Cd4SeS3 in P-43m; r²SCAN; shear modulus G: 17 GPa; tensile modulus: 46 GPa
NaCl-type gallium(II) telluride(311) slab; r²SCAN; surface energy per unit area: 0.30 J/m^2